transition-state theory on rev-vdW-DF2//r2SCAN+rVV10 predicts that MoOF4 adsorbed on a full inhibitor layer of butanethiol (bound by BuSH → C4H9S* + ½ H2; 5.6 per nm²), less one molecule per cell, on bare TiN(100) (1.78 nm² cell, gas at 10 Pa) (remark: not checked against measurements; it binds more strongly between the inhibitors; the adsorbed precursor is ionized, so this holds only at about one per cell; the reference layer relaxed to a lower form; with estimated vibrations) has a log10 of the equilibrium site occupancy (fraction of sites) by the intact molecule at 400 °C, neglecting reactions of -8.0.

transition-state theory on rev-vdW-DF2//r2SCAN+rVV10 predicts that HfI4 adsorbed on a full inhibitor layer of ethanol (bound by EtOH → C2H5O* + ½ H2; 5.7 per nm²), less one molecule per cell, on bare ruthenium(0001) (in-plane cell area 1.57 nm², pressure of the gas 10 Pa) (remark: not checked against measurements; it binds more strongly between the inhibitors; with estimated vibrations) has a log10 of the equilibrium site occupancy (fraction of sites) by the intact molecule at 250 °C, neglecting reactions of -10.9.